Within r2SCAN+rVV10, the (110) surface of Ti3Cu2Al4 (C2/m) (11.2-Å-thick slab) is found to have a calculated band gap of 0.00 eV. Within HISS, the (001) surface of AmI2 (P21/c) (7.6-Å-thick slab) is found to have an ionization energy of 5.90 eV. MoPt3 (P63/mmc) was studied in PBEsol, where its formation energy equals -0.26 eV per atom. Within r²SCAN, Fe substituting for Ni (FeNi) in Ti2MnIr2NiAl2 (P-4m2) (substituted fraction x = 1/4) is found to have a density of states within about 0.4 eV of the Fermi level of 0.404 states/eV per atom. The (001) surface of Lu4Hf3O12 (P-1) (12.4-Å-thick slab) was studied in HSE06, where its ionization energy equals 6.74 eV. The (110) surface of Sr2Ta2O7 (C2/m) (16.7-Å-thick slab) was studied in r2SCAN+D3(BJ), where its surface energy equals 0.75 J/m². The (100) surface of Ba2InO3Cl (P4/nmm) (10.5 Å film) was studied in SevenNet-0 (machine-learned potential), where its surface energy equals 0.64 J/m². ScAgTe2O8 (Cmmm) was studied in HSEsol, where its calculated band gap equals 0.77 eV.